Simulation summary

| compound | symmetry | method | result |
|---|---|---|---|
| Zr8Bi2S | #12 | DFT-r2SCAN | ε2 at 3 eV excluding the intraband (Drude) term 15; ε2 at 5 eV excluding the intraband (Drude) term 9.5 |
| LaPd2Au3 | #44 | DFT-r2SCAN | ε2 at 3 eV excluding the intraband (Drude) term 12; ε2 at 5 eV excluding the intraband (Drude) term 8.8 |
| Sc3Rh4Ge | #123 | DFT-r2SCAN | ε2 at 0.5 eV excluding the intraband (Drude) term 42; ε2 at 0.75 eV excluding the intraband (Drude) term 31; ε2 at 1 eV excluding the intraband (Drude) term 37; ε2 at 1.25 eV excluding the intraband (Drude) term 33; ε2 at 1.5 eV excluding the intraband (Drude) term 22; ε2 at 2 eV excluding the intraband (Drude) term 13 |
| CoPdAu | P4/nmm | DFT-r2SCAN | ε2 at 3 eV excluding the intraband (Drude) term 9.9; ε2 at 5 eV excluding the intraband (Drude) term 4.6 |
| CoZnGa | #47 | DFT-r2SCAN | ε2 at 0.5 eV excluding the intraband (Drude) term 25; ε2 at 0.75 eV excluding the intraband (Drude) term 52; ε2 at 1 eV excluding the intraband (Drude) term 76; ε2 at 1.25 eV excluding the intraband (Drude) term 49; ε2 at 1.5 eV excluding the intraband (Drude) term 23; ε2 at 2 eV excluding the intraband (Drude) term 13 |
| La2Ga3Ge | P-6m2 | DFT-r2SCAN | ε2 at 0.5 eV excluding the intraband (Drude) term 3.8; ε2 at 0.75 eV excluding the intraband (Drude) term 4.5; ε2 at 1 eV excluding the intraband (Drude) term 14; ε2 at 1.25 eV excluding the intraband (Drude) term 29; ε2 at 1.5 eV excluding the intraband (Drude) term 30; ε2 at 2 eV excluding the intraband (Drude) term 18 |
| Nb3CoAl3Ge2 | #189 | DFT-r2SCAN | ε2 at 0.5 eV excluding the intraband (Drude) term 46; ε2 at 0.75 eV excluding the intraband (Drude) term 37; ε2 at 1 eV excluding the intraband (Drude) term 38; ε2 at 1.25 eV excluding the intraband (Drude) term 42; ε2 at 1.5 eV excluding the intraband (Drude) term 40; ε2 at 2 eV excluding the intraband (Drude) term 25 |
| Y2Ir12Si7 | P-3 | DFT-r2SCAN | ε2 at 3 eV excluding the intraband (Drude) term 17; ε2 at 5 eV excluding the intraband (Drude) term 9.1 |
| La5CuAg4 | P4/mmm | DFT-r2SCAN | ε2 at 0.5 eV excluding the intraband (Drude) term 38; ε2 at 0.75 eV excluding the intraband (Drude) term 28; ε2 at 1 eV excluding the intraband (Drude) term 21; ε2 at 1.25 eV excluding the intraband (Drude) term 18; ε2 at 1.5 eV excluding the intraband (Drude) term 15; ε2 at 2 eV excluding the intraband (Drude) term 11 |
| La2ON | #164 | DFT-r2SCAN | ε2 at 3 eV excluding the intraband (Drude) term 2.6; ε2 at 5 eV excluding the intraband (Drude) term 6.4 |
| Y3Pt8Ag | #160 | DFT-r2SCAN | ε2 at 0.5 eV excluding the intraband (Drude) term 71; ε2 at 0.75 eV excluding the intraband (Drude) term 53; ε2 at 1 eV excluding the intraband (Drude) term 39; ε2 at 1.25 eV excluding the intraband (Drude) term 28; ε2 at 1.5 eV excluding the intraband (Drude) term 20; ε2 at 2 eV excluding the intraband (Drude) term 23 |
| NiCu3 | P-6m2 | DFT-r2SCAN | ε2 at 0.5 eV excluding the intraband (Drude) term 67; ε2 at 0.75 eV excluding the intraband (Drude) term 37; ε2 at 1 eV excluding the intraband (Drude) term 26; ε2 at 1.25 eV excluding the intraband (Drude) term 21; ε2 at 1.5 eV excluding the intraband (Drude) term 19; ε2 at 2 eV excluding the intraband (Drude) term 16 |
| Ti2WRh9 | #160 | DFT-r2SCAN | ε2 at 0.5 eV excluding the intraband (Drude) term 83; ε2 at 0.75 eV excluding the intraband (Drude) term 56; ε2 at 1 eV excluding the intraband (Drude) term 49; ε2 at 1.25 eV excluding the intraband (Drude) term 38; ε2 at 1.5 eV excluding the intraband (Drude) term 36; ε2 at 2 eV excluding the intraband (Drude) term 40 |
| SrAu4Si2 | Cmmm | DFT-r2SCAN | ε2 at 3 eV excluding the intraband (Drude) term 12; ε2 at 5 eV excluding the intraband (Drude) term 5.8 |
| Hf4NiC2 | #63 | DFT-r2SCAN | ε2 at 3 eV excluding the intraband (Drude) term 10; ε2 at 5 eV excluding the intraband (Drude) term 8.3 |
| HfRhAu2 | #63 | DFT-r2SCAN | ε2 at 3 eV excluding the intraband (Drude) term 20; ε2 at 5 eV excluding the intraband (Drude) term 10 |
| KAgF5 | #12 | DFT-r2SCAN | ε2 at 3 eV excluding the intraband (Drude) term 1.8; ε2 at 5 eV excluding the intraband (Drude) term 1.7 |
| Ba2Ag6Zn3 | P-62m | DFT-r2SCAN | ε2 at 3 eV excluding the intraband (Drude) term 5.1; ε2 at 5 eV excluding the intraband (Drude) term 3.9 |
| Ta2Fe3Rh | #194 | DFT-r2SCAN | ε2 at 3 eV excluding the intraband (Drude) term 19; ε2 at 5 eV excluding the intraband (Drude) term 10 |
| RhPt7B3 | #8 | DFT-r2SCAN | ε2 at 3 eV excluding the intraband (Drude) term 13; ε2 at 5 eV excluding the intraband (Drude) term 8.4 |
| AgGaAl5 | #123 | DFT-r2SCAN | ε2 at 3 eV excluding the intraband (Drude) term 9.7; ε2 at 5 eV excluding the intraband (Drude) term 1.9 |
| La5Ru2Sb | #140 | DFT-r2SCAN | ε2 at 3 eV excluding the intraband (Drude) term 17; ε2 at 5 eV excluding the intraband (Drude) term 6.5 |
| RhPt3Al | #63 | DFT-r2SCAN | ε2 at 3 eV excluding the intraband (Drude) term 16; ε2 at 5 eV excluding the intraband (Drude) term 5.2 |
| RuPdAl2 | #123 | DFT-r2SCAN | ε2 at 3 eV excluding the intraband (Drude) term 7.9; ε2 at 5 eV excluding the intraband (Drude) term 7.2 |
| Ti4N3 | #12 | DFT-r2SCAN | ε2 at 3 eV excluding the intraband (Drude) term 10; ε2 at 5 eV excluding the intraband (Drude) term 8.1 |
| Sr2RhCu3Sn4 | #115 | DFT-r2SCAN | ε2 at 3 eV excluding the intraband (Drude) term 9.1; ε2 at 5 eV excluding the intraband (Drude) term 6.5 |
| Li2Ce2Ge3 | #63 | DFT-r2SCAN | ε2 at 3 eV excluding the intraband (Drude) term 15; ε2 at 5 eV excluding the intraband (Drude) term 9.2 |
| LaIr3P | #107 | DFT-r2SCAN | ε2 at 3 eV excluding the intraband (Drude) term 16; ε2 at 5 eV excluding the intraband (Drude) term 8.1 |
| ErAu4 | #87 | DFT-r2SCAN | ε2 at 0.5 eV excluding the intraband (Drude) term 12; ε2 at 0.75 eV excluding the intraband (Drude) term 14; ε2 at 1 eV excluding the intraband (Drude) term 22; ε2 at 1.25 eV excluding the intraband (Drude) term 37; ε2 at 1.5 eV excluding the intraband (Drude) term 32; ε2 at 2 eV excluding the intraband (Drude) term 21 |
| LaCuPO | #129 | DFT-r2SCAN | ε2 at 0.5 eV excluding the intraband (Drude) term 10; ε2 at 0.75 eV excluding the intraband (Drude) term 1.8; ε2 at 1 eV excluding the intraband (Drude) term 0.30; ε2 at 1.25 eV excluding the intraband (Drude) term 0.33; ε2 at 1.5 eV excluding the intraband (Drude) term 0.38; ε2 at 2 eV excluding the intraband (Drude) term 2.7 |
| ordered Ta1.5Nb0.5CAs | #156 | DFT-r2SCAN | ε2 at 3 eV excluding the intraband (Drude) term 14; ε2 at 5 eV excluding the intraband (Drude) term 12 |
| PdAu4Sn | #12 | DFT-r2SCAN | ε2 at 0.5 eV excluding the intraband (Drude) term 83; ε2 at 0.75 eV excluding the intraband (Drude) term 64; ε2 at 1 eV excluding the intraband (Drude) term 41; ε2 at 1.25 eV excluding the intraband (Drude) term 30; ε2 at 1.5 eV excluding the intraband (Drude) term 21; ε2 at 2 eV excluding the intraband (Drude) term 15 |